We ran DFT (PBEsol) on a (1 0 0)-oriented orthorhombic ordered Si$_{0.5}$Ge$_{0.5}$ surface (#45) (H-capped slab of thickness 13.5 Å) and found that its film thickness t between the outermost non-hydrogen atom centers is 11.35 angstrom and its closest contact distance among atoms other than hydrogen is 2.368 angstrom.
We ran DFT (PBEsol) on the (110) surface of 3C-SiC (F-43m) (9.3 Å film, hydrogen-capped) and found that its film thickness t between the outermost non-hydrogen atom centers is 7.678 angstrom and its closest contact distance among atoms other than hydrogen is 1.868 angstrom.
When a (1 0 0)-oriented tetragonal Si$_5$C surface (#119) (H-capped slab of thickness 3.6 Å) is calculated with DFT (PBEsol), the film thickness t between the outermost non-hydrogen atom centers is 2.789 angstrom and the closest contact distance among atoms other than hydrogen is 1.902 angstrom.
When a (0001)-oriented 4H-Ge surface (H-capped slab of thickness 6.6 Å) is calculated with DFT (PBEsol), the film thickness t between the outermost non-hydrogen atom centers is 4.006 angstrom and the closest contact distance among atoms other than hydrogen is 2.442 angstrom.
We ran DFT (r2SCAN) on a (0 1 0)-oriented orthorhombic ordered Ge$_{0.75}$Si$_{0.25}$ surface (#44) (H-capped slab of thickness 19.6 Å) and found that its film thickness t between the outermost non-hydrogen atom centers is 17.08 angstrom and its closest contact distance among atoms other than hydrogen is 2.371 angstrom.
We ran DFT (PBEsol) on the (11-20) surface of SnSi2Ge3 (P3m1) (6.1 Å film, hydrogen-capped) and found that its film thickness t between the outermost non-hydrogen atom centers is 4.332 angstrom and its closest contact distance among atoms other than hydrogen is 2.393 angstrom.
When the (1 1 0) face of gray tin (Sn) (H-capped slab of thickness 9.4 Å) is calculated with DFT (PBE), the film thickness t between the outermost non-hydrogen atom centers is 6.917 angstrom and the closest contact distance among atoms other than hydrogen is 2.847 angstrom.
We ran DFT (PBE) on the (110) surface of SnSi2 (Imma) (3.9 Å film, hydrogen-capped) and found that its film thickness t between the outermost non-hydrogen atom centers is 3.444 angstrom and its closest contact distance among atoms other than hydrogen is 2.349 angstrom.
When a (1 1 1)-oriented cubic C surface (#227) (H-capped slab of thickness 4.1 Å) is calculated with DFT (PBE), the film thickness t between the outermost non-hydrogen atom centers is 2.535 angstrom and the closest contact distance among atoms other than hydrogen is 1.538 angstrom.
When a (0 1 0)-oriented monoclinic SnGeSi surface (#8) (H-capped slab of thickness 8.4 Å) is calculated with DFT (PBE), the film thickness t between the outermost non-hydrogen atom centers is 6.425 angstrom and the closest contact distance among atoms other than hydrogen is 2.410 angstrom.